We ran r2SCAN+rVV10//rev-vdW-DF2 on NH$_2$ on Mo(321) with 7.2 preadsorbed Cl atoms per nm² (1.11 nm² cell) (remark: the same calculation in rev-vdW-DF2 missed its lab check on clean surfaces) and found that its E$_{form}$ using NH$_3$ gas and H$_2$ gas as references is -1.40 eV and its ΔΔE_ads vs. clean surface (positive = weaker binding) is 0.47 eV.

When an O atom (bonded to 3 Ga; 2.69 Å from the defect) at an O vacancy holding two H (charge +2; as one H on metal and a hydroxyl; the missing O was bonded to 2 Ga; nearest metals Ga at 1.8 Å, Ga at 2.0 Å, Ga at 2.7 Å, In at 3.3 Å and In at 3.5 Å) in amorphous indium gallium oxide with an atomic In:Ga ratio of 1:2 is calculated with LAK on r2SCAN geometries (remark: such values missed their lab check; a learned potential made the glass), the ¹⁷O quadrupole coupling constant (C_Q) is 5.59 MHz.

When germanium incorporated on the zirconium sublattice paired with lanthanum incorporated on the zirconium sublattice (Ge$_{Zr}$–La$_{Zr}$) in monoclinic ZrO$_2$ (#14) (charge 0, spin 1/2, about C1 symmetry, nucleus: Zr with 7 O at 2.06 to 2.21 Å, 2.18 Å from the atom with the most spin) is calculated with DD-PBE0 on HSE06 geometries (remark: a lower, rearranged state exists; the isotropic part lacks core polarization), the axial hyperfine parameter b of ⁹¹Zr (defined by A∥ = a + 2b) is 0.32 MHz.

We ran HSE06 (relaxed in HSE06) on molecular N$_2$ trapped interstitially in an amorphous In/Ga/Zn oxide, In:Ga:Zn = 5:1:6 (at a site beside a void where it rests at charge 0 as an N2 molecule, with N bonded to no metal, and N bonded to Zn at 2.44 Å, Fermi level at the conduction band minimum, against N2 gas) (remark: a learned potential made the glass; not checked against measurements; without dispersion; one site in one model; includes a lasting rearrangement of the glass) and found that its ΔE$_f$ (charge 0) is 1.45 eV.

When the reaction Si3H8* → SiH3SiHSiH3* + H* on Co/Si-terminated CoSi(100) precovered with 1.3 iPr-amd per nm² (1.56 nm² cell, iPr-amd: N,N'-diisopropylacetamidinate) is calculated with r2SCAN+rVV10//rev-vdW-DF2 (remark: the same calculation in rev-vdW-DF2 missed its lab check on clean surfaces' barriers; the slab's lower magnetic state isn't used), the transition-state energy relative to the separately adsorbed products is 0.07 eV and the transition-state energy relative to the gas-phase reactant is -3.47 eV.

When a free-standing 0.82 nm diameter [001] nanowire of HfSi2 (Cmcm) (12 atoms per repeat, as Hf4Si8, in a competing nonmagnetic state) is calculated with RPBE on rescaled r2SCAN geometries (remark: not checked against measurements; functionals differ widely on its moments; another spin state competes), the G$_{ball}$/A (300 K, transport along the wire) is 0.505 ×10¹⁵ S/m².

We ran DFT (r2SCAN) on an O atom (bonded to 4 In; 2.35 Å from the defect) at interstitial H (charge -1; as a hydroxyl; nearest metals In at 2.4 Å, In at 2.5 Å, In at 2.7 Å, In at 2.9 Å and Ga at 3.2 Å) in In-Ga-Zn oxide (amorphous, 10:1:1 metal atomic ratio) (remark: such values missed their lab check; a learned potential made the glass; it may ionize in a larger cell; metals trap two of the electrons, and in HSE06 such forms are almost never as stable as charge +1; includes a lasting rearrangement of the glass) and found that its ¹⁷O quadrupole coupling constant (C_Q) is 1.74 MHz and its η (EFG) is 0.50.

We ran DFT (r2SCAN) on an O atom (bonded to 1 In and 2 Zn; 3.41 Å from the defect) at interstitial H (charge -1; as H on metal; nearest metals In at 1.9 Å, In at 2.0 Å, Zn at 2.3 Å, Zn at 2.8 Å and In at 3.2 Å) in In-Ga-Zn oxide (amorphous, 3:1:2 metal atomic ratio) (remark: such values missed their lab check; a learned potential made the glass; usually not the lowest form at this charge) and found that its ¹⁷O quadrupole coupling constant (C_Q) is 3.25 MHz and its η (EFG) is 0.55.

When Zn on N's site in Ti2CN (I41/amd) (an ordered alloy) is calculated with optB86b-vdW on r2SCAN geometries (remark: not checked against measurements), the defect formation energy of dissolved Zn, chemical potentials set by bulk Zn and N$_2$ is 6.34 eV.

When WSi$_2$ (C11b), (112)[1$\bar{1}$0] symmetric tilt GB, Ni on Si site (one solute atom per 0.82 nm²) is calculated with RPBE (remark: not checked against measurements), the Rice-Wang change in work of separation per solute atom, solute at its most stable site on either fracture surface (negative if embrittling) is 0.68 eV.

We ran LAK with a full core hole on r2SCAN geometries on an O atom (neighbours In at 2.10 Å (which has 5 O), In at 2.17 Å (5 O), In at 2.26 Å (6 O), In at 2.35 Å (6 O); 2.31 Å from the defect) at an O vacancy (charge +2; the missing O was bonded to 2 In and 2 Ga; nearest metals In at 2.3 Å, Ga at 2.5 Å, In at 2.6 Å, Ga at 3.0 Å and Ga at 3.3 Å) in low-density a-InGaZnO$_4$ (ρ = 5.53 g/cm³) (remark: such values missed their lab check; a learned potential made the glass) and found that its O K-edge NEXAFS onset shift referenced to the same atom without the defect is -0.41 eV and its O K-edge XANES centroid shift (same atom, with defect minus without) is -0.51 eV.

When a free-standing 1.45 nm thick (010) film of TiSi (Pnma) (8 atomic layers, 300 K, current along [001]) is calculated with DFT (r2SCAN) (remark: not checked against measurements), the ballistic-limit G/W (chemical potential shift Δμ = -0.2 eV) is 4.38 G₀/nm, the ballistic-limit G/W (chemical potential shift Δμ = -0.1 eV) is 3.58 G₀/nm, the ballistic-limit G/W (chemical potential shift Δμ = +0.1 eV) is 5.66 G₀/nm and the ballistic-limit G/W (chemical potential shift Δμ = +0.2 eV) is 7.09 G₀/nm.

We ran DFT (r2SCAN) on an In atom (bonded to 5 O; 3.29 Å from the defect) at an O vacancy with one H 2.5 Å away (charge -1; as H on metal; the missing O was bonded to 2 In, 1 Ga and 1 Zn; the metals nearest to the vacant site are In at 1.8 Å, In at 1.9 Å, In at 2.7 Å, In at 3.3 Å and Ga at 3.6 Å) in amorphous In-Ga-Zn oxide (In:Ga:Zn = 5:1:3) (remark: such values missed their lab check, which had only other elements; a learned potential made the glass; it may ionize in a larger cell; metals trap two of the electrons, and in HSE06 such forms are almost never as stable as charge +1) and found that its indium-115 quadrupolar coupling C_Q is -207 MHz and its η (EFG) is 0.65.

When a gain peak (mostly the O-H stretch of weakly hydrogen-bonded OH bonded to Si) in the infrared difference spectrum (after less before, reacting groups only, field normal to the surface, 20 cm-1 line width) of the step O-Ru(C5H5)* + HCOOH → O-Ru(O2CH)* + CpH (earlier: RuCp2 binds at O-H and loses Cp as CpH) on α-cristobalite SiO2(101) with 4.9 single silanols per nm² (1.6 nm² cell) is calculated with r2SCAN+rVV10 (remark: such values missed their lab check in r2SCAN+rVV10; the product may have lower forms), the vibrational frequency in the harmonic approximation is 3737 cm^-1.

We ran DD-RSH-CAM on Pt on Hf's site in 1T-HfS2 (P-3m1) (remark: a charge may not be stable) and found that its lowest stable charge state q is -2 e.

When SiHI$_2$ adsorbed on (112)-oriented, Si-terminated tetragonal MoSi$_2$ after prior adsorption of 6.5 Br atoms/nm² (1.24 nm² cell) is calculated with r2SCAN+rVV10//rev-vdW-DF2 (remark: the same calculation in rev-vdW-DF2 missed its lab check on clean surfaces; the surface itself rearranges; the layer rearranges into a higher form than its reference, and a lower one may exist; an adsorbed state may be short-lived; the layer has a lower arrangement that the search missed), the ΔΔE_ads vs. clean surface (positive = weaker binding) is 1.16 eV.

We ran HSE06 at r2SCAN's lattice on aluminum incorporated on the gallium sublattice paired with a gallium monovacancy (Al$_{Ga}$–V$_{Ga}$) in GaN (charge -1, C1 symmetry, local vibrational mode: the 3rd highest of 5, in a phonon gap) (remark: its lab check passed, but had no case like this) and found that its vibrational frequency in the harmonic approximation is 406 cm^-1.

When an isolated Ag impurity on an outermost-layer site of the (111) surface of ferromagnetic Ni is calculated with r2SCAN+rVV10 on rescaled rev-vdW-DF2 geometries (remark: the same calculation in rev-vdW-DF2 missed its lab check on pure metals), the energy to replace one nickel atom with silver, using solid silver and ferromagnetic solid nickel as reservoirs is 0.21 eV and the segregation energy relative to the equivalent site 4.0 Å below the surface (negative if this site is favored) is -1.13 eV.

We ran r2SCAN ΔSCF on r2SCAN+rVV10 geometries on a surface Co atom (bonded to 9 Co, and to 2 C and Ru of the adsorbate; 0.1 Å above the adsorbate-free surface's top heavy atom) beside intact adsorbed tricarbonyl(1,3-cyclohexadiene)ruthenium on uncovered (0001) face of cobalt (coverage 1.19 per nm²) (remark: its lab check passed, but had no case like this; about the mean of a spin-split line) and found that its ΔBE(Co 2p3/2) vs. the substrate peak is -0.10 eV, its Co 2p3/2 CLS in the initial-state approximation, relative to the substrate peak is -0.20 eV and its final-state (screening) contribution to the Co 2p3/2 binding energy shift from the substrate line is 0.10 eV.

When one impact of a neutral 25 eV Ar atom on clean m-HfO$_2$($\bar{1}$11) (incident at 30° from the normal, on a line that passes 0.55 Å from Hf 1.2 Å below the top and 1.68 Å from O 0.6 Å below the top, slab at 0 K) is calculated with r2SCAN molecular dynamics (remark: not checked against measurements; one trajectory, not a mean), the number of unhealed bond breaks in the slab is 0.00.

We ran RPBE on gold incorporated on the tantalum sublattice paired with a tantalum monovacancy (Au$_{Ta}$–V$_{Ta}$) in θ-TaN (in the lowest form on its migration path) (remark: a rival form or path lies close; not checked against measurements) and found that its relaxation volume ΔV$_{rel}$ is 0.4 Å^3.

We ran DFT (r2SCAN) on an O atom (bonded to 3 In and 1 Zn; 3.48 Å from the defect) at an O vacancy (charge 0; the missing O was bonded to 2 In and 2 Zn; nearest metals Zn at 1.8 Å, In at 1.9 Å, Zn at 2.1 Å, In at 2.4 Å and Ga at 3.4 Å) in In-Ga-Zn oxide (amorphous, 4:2:3 metal atomic ratio) (remark: such values missed their lab check; a learned potential made the glass; the sign means little, as η is near 1) and found that its ¹⁷O quadrupole coupling constant (C_Q) is 2.47 MHz and its η (EFG) is 0.96.

When the wet-etch step in which aqueous NH$_2$O⁻ breaks the Si(OH)$_2$-Si bond on a Si(100)-like edge of the H-capped Si10 cage (3 further explicit waters, etchant at 1 mol/L, associative path) is calculated with B3LYP-D4/C-PCM (remark: this method missed its lab check), the rise in G at 25 °C evaluated between the same two points as the ωB97M-V barrier is 61.5 kJ/mol.

We ran harmonic transition-state theory on rev-vdW-DF2 on the reaction AlCl3* → AlCl2* + Cl* on Al-terminated θ-CuAl2(001) precovered with 2.2 dmap per nm² (1.83 nm² cell, dmap: 1-dimethylamino-2-propoxide) (remark: this method missed its lab check on clean surfaces' barriers; the surface itself rearranges; the layer rearranges into a higher form than its reference, and a lower one may exist; may be too fast, as any rise to the separated fragments isn't counted) and found that its log10 of the forward rate coefficient in s⁻¹ at 200 °C is 6.7, its log10 of the forward rate coefficient in s⁻¹ at 300 °C is 7.7 and its log10 of the forward rate coefficient in s⁻¹ at 400 °C is 8.4.